Task: estimate the PBEsol result for SnPb3S4 (C2/m, no. 12) (under biaxial strain of +1.5% in the (001) plane, other dimensions fixed) (remark: without LO-TO splitting).
Answer: top optical phonon 225 cm-1

Task: estimate the PBEsol result for NbZr3C2N2 (P-6m2, no. 187) (remark: without LO-TO splitting).
Answer: top optical phonon 685 cm-1